Q: What does HSE06, with r2SCAN's spin-orbit correction give for palladium diarsenide (C2/c, no. 15)?
A: The calculated band gap E_g in the photovoltaic cell is 0.82 eV.

Q: What does r2SCAN give for Hf5Co(011) surface (Cmcm, no. 63) (non-spin-polarized)?
A: The γ_surf is 2.09 J/m².

Task: estimate the r2SCAN+U result for YMo16O44 (P1, no. 1).
Answer: ΔE_f -2.04 eV per atom

Task: estimate the HSE06 result for strontium silicofluoride (R-3m, no. 166).
Answer: calculated band gap 10.07 eV

Task: estimate the r2SCAN+rVV10 result for TaNiAs (Pnma, no. 62).
Answer: ΔE_f -0.48 eV per atom

Task: estimate the the RPA on the spins' coupling (on r2SCAN+U's orbitals) result for βII-dilithium manganese silicate (remark: too small to rank the orders).
Answer: energy of antiparallel relative to parallel spins in the random phase approximation -4 meV per magnetic atom

Task: estimate the r2SCAN result for anti-Ruddlesden–Popper Ca4As2O (I4/mmm).
Answer: ΔE_f -1.95 eV per atom

Task: estimate the PBEsol+DMFT at 600 K with a fixed double counting, paramagnetic result for TiCo5 (Cmmm).
Answer: charge gap of the paramagnetic DMFT solution 0.0 eV, mass renormalisation factor within DMFT 1.83, Sommerfeld coefficient γ per formula unit from DMFT 57.6 mJ/(mol K²), largest instantaneous local magnetic moment along one axis from DMFT 1.61 Bohr magnetons and maximum persistent local magnetic moment along one axis in the paramagnetic state (DMFT) 0.57 Bohr magnetons